DFT results

With DFT-r2SCAN, we obtain for ordered Ta0.25Nb0.75Mo in Pmmm, no. 47 a bulk modulus of 231 GPa.
Calculations on Sc12C5N in C2/m, no. 12 with DFT-r2SCAN yield a states at the Fermi level per eV per atom of its element (Sc 3d) of 0.53, a states at the Fermi level per eV per atom of its element (C 2p) of 0.038 and a states at the Fermi level per eV per atom of its element (N 2p) of 0.031.
Calculations on NiAuS2 in R-3m, no. 166 with DFT-r2SCAN yield a sizes of spin moments (with spin-orbit coupling, Ni) of 0.81 μB.
With DFT-r2SCAN, we obtain for HfFeGe in P-62m, no. 189 a shear modulus of 84.8 GPa, a Young's modulus of 213 GPa, a Poisson ratio of 0.26, a density of 10.9 g/cm³, a hydrostatic bulk modulus of 145 GPa and a universal anisotropy index of 0.73.
Calculations on Li3FeV(PO4)2(OH)2 in P1, no. 1 with r²SCAN+U shifted to the HSE06 gap yield a refractive index at 589 nm (at 37° from b) of 1.71, a refractive index at 589 nm (at 36° from a) of 1.74 and a refractive index at 589 nm (at 14° from c) of 1.81.
Calculations on Tb(HCO2)3 in R3m, no. 160 with DFT-r2SCAN yield a bulk modulus of 93 GPa.
With r²SCAN + spin-orbit coupling, we obtain for HgZn(SeCN)4 in I-4, no. 82 a r2SCAN gap with the coupling of 2.61 eV.
With DFT-r2SCAN, we obtain for V3PtN in C2/m a field gradient Vzz (N) of -0.13 ×10²¹ V/m², a field gradient's asymmetry (N) of 0.54, a quadrupole coupling size (N) of 0.063 MHz and a highest NQR line (N) of 0.056 MHz.